| Compound | Space group | Case | Functional | Remark | Result |
|---|---|---|---|---|---|
| In6AlGaP8 | P1 | - | PBE+D3 | doubtful: it includes the strain energy of another functional's geometry | ΔHf -0.31 eV/atom |
| rhombohedral perovskite GaLaO3(11-20) | - | thickness t = 8.3 Å | revPBE+D3(BJ) | - | ionisation energy 5.93 eV |
| W2MoSi6 | Fmmm | - | DFT (PBE) | - | lattice constant a 4.558 angstrom; length of lattice vector b 7.866 angstrom; cell parameter along the c axis 13.68 angstrom |
| Li2TaNbO6 (lithium tantalum niobium oxide) | R-3 | (11-20) face, thickness t = 7.8 Å | HSE06@PBE | doubtful: the cell's symmetry or starting geometry may have kept it from a lower structure | ionisation energy 8.11 eV |